Simulation summary

Crystal & Theory & Remark & Reaction energy for separately adsorbed reactants and products [eV] \\
\hline
surface reaction CH3C(CH2)C(C)CH2* + O* ⟶ CH2C(C)C(CH2)CH2* + OH* on the Ru(10-15) slab & rev-vdW-DF2 & not checked against measurements & 0.34 \\